When Li2MoOsAl4 [P4/mmm] is calculated with PBEsol, the magnetic moment is 0.00 μB/atom.
We ran r2SCAN on NaLiUO4 [Pnma] and found that its density is 6.17 g/cm³, its energy above competing phases is -1 meV/atom and its cohesive energy is 5.65 eV/atom.
When RuOsB4 [Pmm2] is calculated with r2SCAN, the formation energy is -0.28 eV/atom.
We ran PBEsol on LaY2Si [R-3m] and found that its formation energy is -0.21 eV/atom.
We ran r2SCAN on CaAl4 [I4/mmm] and found that its formation energy is -0.22 eV/atom.
We ran r2SCAN on HfAs [P6_3/mmc] and found that its volume is 20.2 Å³/atom.
We ran r2SCAN on PdB [P213] and found that its formation energy is 0.24 eV/atom.
When BaPdBi2 [Cmcm] is calculated with r2SCAN, the root-mean-square Fermi velocity is 6.64 10⁵ m/s and the ratio of the middle to the lowest plasma frequency is 1.6.
We ran r2SCAN on Mg3In [I4/mmm] and found that its formation energy is -0.10 eV/atom.
When BaSrBiSb2 [Imm2] is calculated with PBEsol with the coupling to phonons, the Sommerfeld coefficient γ is 10.23 mJ/(mol K²).
When delafossite copper scandium oxide [R-3m] is calculated with a symmetry test for piezoelectricity, the size of the longitudinal piezoelectric coefficient d along c is 0.0 pC/N, the largest coupling of a longitudinal thickness vibration is 0.0 %, the largest longitudinal piezoelectric strain coefficient is 0.0 pC/N, the largest longitudinal piezoelectric stress coefficient is 0.00 C/m², the largest transverse coefficient e31,f of a clamped film is 0.00 C/m² and the largest longitudinal piezoelectric voltage coefficient is 0 mV m/N.
When TmZn2 [Imma] is calculated with r2SCAN (remark: 4f moments left out), the magnetic moment is 0.00 μB/atom.